Simulation summary

MgZnCd2F8 (Immm); PBEsol; formation energy -2.52 eV per atom
ordered GeS0.5Se0.5 (C2/m); SCAN (remark: doubtful: it includes the strain energy of another functional's geometry); formation energy -0.18 eV per atom
WSi (P-6m2); PBE; formation energy -0.07 eV per atom
BiPTe (P3m1); r2SCAN+D3(BJ) (remark: doubtful: it includes the strain energy of another functional's geometry); formation energy 0.11 eV per atom
Pb2BiTaO6 (P4/mmm); PBEsol; formation energy -1.53 eV per atom
ZnCo3C (Pm-3m), spins ferromagnetic; PBEsol; formation energy -0.05 eV per atom
HfTi2N3 (I4/mmm); LDA (remark: doubtful: it includes the strain energy of another functional's geometry); formation energy -2.38 eV per atom
GaAl2 (Cmcm); r2SCAN; formation energy 0.06 eV per atom
Zn4SSe2Te (C2/m); PBEsol; formation energy -0.38 eV per atom
DyTlSeTe (R3m); PBE; formation energy -1.18 eV per atom
SnAl4 (R-3m); PET-OMat-S (machine-learned potential); formation energy 0.13 eV per atom
Ni3Pd (P-3m1); PBE (remark: doubtful: it includes the strain energy of another functional's geometry); formation energy 0.11 eV per atom